When the reaction N-H* + MoO2(acac)2 → N-MoO2(acac)* + Hacac (MoO2(acac)2 = bis(acetylacetonato)dioxomolybdenum) at a full inhibitor layer of acetylacetone (enol) (bound by Hacac + NH2* → C5H7O2* + NH3; 3.4 per nm²), less one molecule per cell, on a-Si₃N₄ with 4.3 NH₂/nm² and 4.3 NH/nm² (at a gas pressure of 10 Pa, in a 1.16 nm² simulation cell) is calculated with transition-state theory on rev-vdW-DF2//r2SCAN+rVV10 (remark: not checked against measurements; crowded by its periodic images; its edge-sharing tetrahedra may be unusually reactive; one patch of a glass that a learned potential made; the slab has a lower form; with estimated vibrations), the base-10 logarithm of the per-site net rate in s⁻¹ at 150 °C, assuming no competing reactions is -17.2, the base-10 logarithm of the per-site net rate in s⁻¹ at 250 °C, assuming no competing reactions is -14.5 and the base-10 logarithm of the per-site net rate in s⁻¹ at 350 °C, assuming no competing reactions is -12.6. We ran rev-vdW-DF2 on the band of the Si-O stretch of OH bonded to Ga and Si (mixed with the motion of the slab's own bonds; one mode per cell) at the reacting site after the step O-H* + GaMe3 → O-GaMe2* + CH4 on α-cristobalite SiO2(101) with 4.9 single silanols per nm² (1.6 nm² cell) (remark: the product may have lower forms) and found that its average length of the stretching bonds is 1.674 Å. When a surface Ru atom (bonded to H and 9 Ru, and to S of the adsorbate; 0.1 Å above the adsorbate-free surface's top heavy atom) beside reacted HexSH (split into C6H13S (on Ru) and H (on Ru)) on clean Ru(0001) surface (adsorbed at a surface density of 0.99 × 10¹⁴ per cm²) is calculated with RPBE ΔSCF on r2SCAN+rVV10 geometries (remark: its lab check passed, but had no case like this; other products may be lower), the ruthenium 3d5/2 electron binding energy below the Fermi level after calibration against a single experimental peak is 279.78 eV and the Ru 3d5/2 binding energy shift relative to the substrate peak is -0.21 eV. We ran r2SCAN+rVV10 on the etch step *CoCl2 + *Cl → CoCl3(g) (the Co is an adatom, and takes Cl from the terrace) on Co(0001) whose terrace holds 1.2 Cl atoms per nm² (cell area 0.84 nm²) (remark: not checked against measurements; the open-shell product is less sure) and found that its ΔE to the separated products is 4.48 eV and its energy change on desorption of the gaseous product is 4.42 eV. When substitutional Si on the S site (Si(S)) in rhombohedral molybdenum disulfide (Wyckoff site 3a, coordination number 3 with Mo ligands, mean distance 2.40 Å, each chemical potential equal to the energy per atom of the pure element) is calculated with rev-vdW-DF2 with HSE06 band edges (remark: a lower state may be missing; not checked against measurements), the E_form (E_F at midgap) is 2.91 eV and the equilibrium charge state for a mid-gap Fermi level is -1 e. We ran HSE06 hybrid DFT on C on O's site next to N on O's site in monoclinic HfO2 (P21/c) (charge 0, spin 1/2, on the O site with 4 Hf at a mean 2.20 Å and the O site with 3 Hf at a mean 2.08 Å, about C1 symmetry, nucleus: Hf with 5 O at 2.02 to 2.40 Å, 1 N at 2.09 Å and 1 C at 2.17 Å, 2.17 Å from the atom with the most spin) (remark: this charge is never the stable one; the isotropic part lacks core polarization) and found that its ¹⁷⁷Hf principal hyperfine coupling constant (smallest in magnitude) is -10.6 MHz, its principal component of A(¹⁷⁷Hf) with the second-largest magnitude is -11.5 MHz and its hafnium-177 hyperfine interaction tensor eigenvalue farthest from zero is -11.9 MHz. We ran HSE06 hybrid DFT on the polar Pca2₁ phase of ZrO₂ with 6.25 cat.% La and 3.12 cat.% W (stress-free, Zr₂₉La₂WO₆₄ SQS supercell, one configuration) (remark: not checked against measurements) and found that its theoretical band gap (counting any defect levels) is 4.29 eV. We ran PBE0-D3(BJ)/SMD//B3LYP-D4 with 12 explicit outer waters on [In(H₂O)₆]³⁺ + CH₄N₂O ⇌ [In(CH₄N₂O)(H₂O)₅]³⁺ + H₂O in water (ligand, in any protonation state: urea) (remark: the same calculation in ωB97M-V/SMD missed its lab check; the method's mean absolute error on like measurements is 2.2 log units) and found that its common logarithm of the equilibrium binding constant at 25 °C is 0.8. We ran ωB97M-V without VV10//ωB97X-D3(BJ) on gaseous HfCl(OH) (name: chloro(hydroxo)hafnium) (remark: not checked against measurements; the spin-orbit correction may lower a closed shell slightly too much) and found that its mean static electronic polarizability volume α′ is 12.1 Å³. We ran r2SCAN meta-GGA on a Si dangling bond (backed by three C) near the interface of Al2O3 on 4H-SiC(0001) (0.9 Å into the 4H-SiC from interface 1, the Si face, (0001), of 4H-SiC against Al2O3) (remark: one site in one model; the same calculation in HSE06 failed its lab check) and found that its U_eff (q = 0) is 1.01 eV. When an In atom (bonded to 5 O; 3.52 Å from the defect) at interstitial H (charge -1; as H on metal; nearest metals Ga at 1.6 Å, Zn at 1.7 Å, In at 3.3 Å, Ga at 3.4 Å and In at 3.4 Å) in InGaZnO₄ (amorphous, low density, 5.24 g/cm³) is calculated with HSE06 on r2SCAN geometries (remark: such values missed their lab check, which had only other elements; a learned potential made the glass; usually not the lowest form at this charge), the C_Q (e²qQ/h) of ¹¹⁵In is 359 MHz. We ran r2SCAN on r2SCAN+rVV10 geometries on a free-standing (-101) slab of monoclinic (P21/c) ZrO₂ with 8 cation layers (biaxially strained by -1.5%, no adsorbates) (remark: not checked against measurements) and found that its surface energy (mean of both faces, relative to the equally strained crystal) is 1.45 J m-2, its energy relative to the unstrained bulk monoclinic (P21/c) phase is 406.2 meV per cation, its E_rel of the parent bulk at equal strain (ref. unstrained bulk m-phase, P21/c) is 18.1 meV per cation and its absolute vacuum-level difference between the two surfaces is 0.00 eV. When one Ir atom on free-standing monolayer h-BN with a six-atom hole (one ring) whose 6 rim atoms each carry one H (at the relaxed adatom position) is calculated with r2SCAN+rVV10, the Ir Bader charge is -0.08 e, the atomic moment of iridium by Hirshfeld analysis is 2.54 Bohr magnetons, the net magnetic moment (spin) is 3 Bohr magnetons, the minimum Ir–H distance is 1.84 Å and the minimum Ir–B distance is 2.09 Å. We ran transition-state theory on RPBE//r2SCAN+rVV10 on the etch step (*Ge)(*GeH)(*Si)SiH + HF(g) → (*Ge)(*GeH)(*Si)SiF + H2(g) (HF replacing H) on H-terminated Si₀.₅Ge₀.₅(100)-(2×1) surface with one H per dimer atom (initial first coordination shell of one Si: H, Si, Ge and Ge at 1.49, 2.36, 2.40 and 2.45 Å respectively, in-plane cell area 1.22 nm²) (remark: r2SCAN+rVV10 missed its lab check on barriers; one random arrangement of the alloy) and found that its log10 of the rate per empty site in s⁻¹ for gas-phase reactant at 1 Torr crossing the barrier at 25 °C is -18.6, its log10 of the rate per empty site in s⁻¹ for gas-phase reactant at 1 Torr crossing the barrier at 250 °C is -9.2 and its log10 of the rate per empty site in s⁻¹ for gas-phase reactant at 1 Torr crossing the barrier at 600 °C is -4.1. We ran ωB97X-D3(BJ) on gaseous SiCl3(NCO)⁺ (doublet, cation of: trichloro(isocyanato)silane) and found that its largest Cl–Si–N bond angle is 111 deg. When the gas-phase dissociative ionization e⁻ + ZnH2 → ZnH⁺ + H + 2 e⁻ is calculated with ωB97M-V//ωB97X-D3(BJ) (remark: not checked against measurements), the reaction threshold energy from thermochemistry at 0 K is 11.20 eV. We ran rev-vdW-DF2//r2SCAN+rVV10 on the reaction Hf(NMe2)4 → C8H23HfN4* + H* (by C-H scission; Hf(NMe2)4 = tetrakis(dimethylamido)hafnium) at a full inhibitor layer of methoxytrimethylsilane (bound by SiMe3(OMe) → SiC4H11O* + ½ H2; 2.7 per nm²) on bare W(110) (1.48 nm² cell) (remark: not checked against measurements; an unconfirmed saddle) and found that its ΔE‡ relative to the separated reactants is 0.90 eV, its reaction barrier from the adsorbed state is 1.41 eV and its shift of the transition-state energy by the inhibitor, inhibited less uninhibited surface, each at its best site is 3.93 eV. When the gas-phase reaction AlH2(iPr) → AlH3 + propene is calculated with r2SCAN-D4//PBE0-D3(BJ) (remark: the same calculation in ωB97M-V missed its lab check; the saddle lies below the separated products), the one-step enthalpic barrier at 298 K is 92.6 kJ mol⁻¹. We ran optB88-vdW on SO₂ adsorbed on a bare TiSi₂ (C54) (001) slab (coverage 0.64 per nm², reacted: split into 2 × O (on Si and Ti) and S (on Si and Ti), 2 S-O bonds opened) (remark: not checked against measurements; the thin slab distorts; the surface is metastable, as it has a lower form; other products may be lower) and found that its energy change on reactive adsorption of the gas-phase molecule (negative if exothermic) is -6.92 eV. We ran PW6B95-D3(BJ)//ωB97X-D3(BJ) on the vapor-phase conversion of SiBr₄ and Al(CH₃)₂Cl into SiBr₃Cl and Al(CH₃)₂Br by exchange of ligands (remark: not checked against measurements) and found that its enthalpy of activation at 298 K (singlet pathway, from separated reactants) is 50.3 kJ mol⁻¹. When a Ga atom (bonded to 5 O; 3.31 Å from the defect) at an O vacancy holding one H (charge -1; as H on metal; the missing O was bonded to 2 Ga and 2 Zn; nearest metals Ga at 1.4 Å, Ga at 1.7 Å, Ga at 2.1 Å, Ga at 3.0 Å and Ga at 3.6 Å) in amorphous gallium zinc oxide with an atomic Ga:Zn ratio of 5:1 is calculated with LAK on r2SCAN geometries (remark: such values missed their lab check; a learned potential made the glass; metals trap two of the electrons, and in HSE06 such forms are almost never as stable as charge +1), the ⁷¹Ga quadrupolar coupling constant C_Q is -31.0 MHz. When Cl adsorbed on clean Al(110), coverage 2.2 nm⁻² (cell area 0.90 nm²) is calculated with r2SCAN+rVV10, the initial mean Bader charge of surface Al later bonded to 1 added Cl is -0.07 e, the mean Bader charge of surface Al bonded to 1 added Cl, after modification is 0.82 e, the d_bb(Al–Al), mean over intact back bonds, before modification, surface Al bonded to 1 added Cl is 2.789 Å and the ⟨d(Al–Al)⟩ of the intact back bonds after modification for surface Al bonded to 1 of the added Cl atoms is 2.852 Å. When gaseous LuCl⁺ (doublet, cation of: lutetium monochloride) is calculated with ωB97X-D3(BJ), the charge on the Lu atom from Hirshfeld population analysis (HPA) is 1.14 e, the charge on the Cl atom from Hirshfeld population analysis (HPA) is -0.14 e, the Lu Hirshfeld spin population is 0.97 and the Cl Hirshfeld spin population is 0.03. We ran r2SCAN+rVV10 on the reaction Si-O + H2O → Si-OH + H-O of one molecule with one Si-O bond in P-doped amorphous SiO2 (PSG) with eight Si atoms for every P atom (simulation cell Si₃₂P₄O₇₄) (for one 1.62 Å Si–O bond chosen for its low-energy transition state, attacked Si coordinated by 4 O, leaving O by 2 Si, Si–O–Si angle 132°) (remark: the glass is a bond-switching model) and found that its theoretical HOMO–LUMO gap at Γ of the initial molecule-free cell is 5.85 eV, its theoretical E_g (supercell, Γ, pre-reaction complex) is 5.78 eV, its theoretical band gap E_g at Γ for the transition structure is 5.84 eV and its theoretical Γ-point band gap of the product supercell is 5.86 eV. When the Si_Ni defect at a site 4.0 Å under the (111) surface of ferromagnetically ordered Ni is calculated with r2SCAN+rVV10 on rescaled rev-vdW-DF2 geometries (remark: the same calculation in rev-vdW-DF2 missed its lab check on pure metals), the Si-on-Ni substitutional formation energy E_form with chemical potentials from the elemental solids (Ni ferromagnetic) is -1.54 eV. We ran DFT (PBEsol) on substitutional F on the Si site (F(Si)) in ruthenium monosilicide (Pm-3m) (remark: not checked against measurements; may not be converged with the cell's size) and found that its relative formation energy of F (most stable site = 0) under extreme Ru-rich conditions, at which a native defect forms at no energy cost is 0.00 eV, its relative formation energy of F (most stable site = 0) under extreme Si-rich conditions, at which a native defect forms at no energy cost is 1.76 eV and its E_f − E_f,min for F sites at mid-range chemical potentials is 0.21 eV. We ran harmonic transition-state theory on RPBE//rev-vdW-DF2 on the H-transfer step from adsorbed CH₃C(C)CH₂ to the Rh(111) surface, CH₃C(C)CH₂* → CH₃C(C)CH* + H* and found that its base-10 logarithm of the forward reaction rate constant in s⁻¹ at 200 °C is 7.9, its base-10 logarithm of the forward reaction rate constant in s⁻¹ at 300 °C is 8.8, its base-10 logarithm of the forward reaction rate constant in s⁻¹ at 400 °C is 9.5 and its log₁₀(k_−1/s⁻¹), reverse step, per site with θ = 1 for each reacting adsorbate, T = 300 °C is 8.2. When the Σ85 (11 7 0)[001] symmetric tilt grain boundary in bcc Mo is calculated with RPBE (remark: not checked against measurements), the W_sep is 3.91 J m-2. When gaseous TiPh(OMe)3 is calculated with PBE0-D3(BJ), the Ti-C bond length (central atom to ligand) is 2.084 Å, the Ti-O bond length (central atom to ligand) is 1.776 Å, the intrinsic atomic orbital partial charge on the central titanium is 1.43 e and the q_Bader(Ti), central atom is 2.22 e. When a free-standing (110) nanofilm (thickness 2.95 nm) of ruthenium aluminide (Pm-3m) (14-atomic-layer slab, ordered F adsorption on the top side at a coverage of 7.9 × 10¹⁴ atoms/cm²) is calculated with r2SCAN meta-GGA (remark: this method missed its lab check on elements' work functions; magnetic here, unlike the bulk, perhaps spuriously), the work function Φ averaged over both faces is 4.90 eV. When an O atom (bonded to 3 Ga at 1.81 to 2.04 Å) in amorphous mixed oxide of indium, gallium and zinc in the atomic proportions 1:2:1 (non-defective cell, melt-quench realization 2) is calculated with HSE06 on r2SCAN geometries (remark: such values missed their lab check; a learned potential made the glass), the nuclear quadrupole coupling constant C_Q of ¹⁷O is 5.70 MHz. When the F–vacancy complex (Fᵢ–V(Ge)) in diamond-cubic germanium (Fd-3m) (at the measured lattice, charge +1, atom: F with 1 Ge at 1.84 Å, part of the defect) is calculated with r2SCAN ΔSCF (remark: such values missed their lab check, which had only other elements; one k-point can split like atoms by about 0.3 eV), the initial-state F 1s binding-energy shift with respect to the F interstitial with charge -1 is 2.03 eV.